Simulation summary

| Formula | Space group | Theory | Remark | Result |
|---|---|---|---|---|
| Cu₂Ba₂O₅ | Pna2₁ | r2SCAN meta-GGA | signs depend on the cell's orientation | piezoelectric stress coefficient (e15) -0.02 C/m²; piezoelectric stress coefficient (e24) -0.06 C/m²; piezoelectric stress coefficient (e31) 0.20 C/m²; piezoelectric stress coefficient (e32) 0.10 C/m²; piezoelectric stress coefficient (e33) 0.26 C/m² |
| Ag2GeP2 | I-42d | HSE06 with spin–orbit coupling | - | undoped conductivity over relaxation time (a, 300 K) 0.025 ×10¹⁸ per Ω m s; undoped conductivity over relaxation time (a, 600 K) 0.38 ×10¹⁸ per Ω m s; undoped conductivity over relaxation time (a, 900 K) 1.2 ×10¹⁸ per Ω m s; undoped conductivity over relaxation time (c, 300 K) 0.033 ×10¹⁸ per Ω m s; undoped conductivity over relaxation time (c, 600 K) 0.43 ×10¹⁸ per Ω m s; undoped conductivity over relaxation time (c, 900 K) 1.2 ×10¹⁸ per Ω m s |